First-principles data

[PBEsol on HSE06 geometries] β-gallium oxide [C2/m, #12], Fe dopant on a Ga site adjacent to the H interstitial (Fe_Ga–H_i), charge 0, spin 2, on the Ga site with 6 O at a mean 2.00 Å, about C1 symmetry, nucleus: O with 3 Ga at 1.84 to 2.03 Å and 1 Fe at 2.17 Å, 2.17 Å from the atom with the most spin (remark: the sign means little, as η is near 1): oxygen-17 quadrupole coupling constant (QCC) = 2.81 MHz
[r²SCAN on HSE06 geometries] monoclinic hafnium oxide, Ta dopant on a Hf site adjacent to a Zr dopant on a Hf site (TaHf–ZrHf), charge -1, spin 1, about C1 symmetry, nucleus: O with 1 Zr at 2.15 Å, 2 Hf at 2.15 to 2.23 Å and 1 Ta at 2.20 Å, 2.2 Å from the atom with the most spin: oxygen-17 quadrupole coupling constant (QCC) = -0.92 MHz, spin-up minus spin-down electron count in the atom's Voronoi cell = 0.082 electrons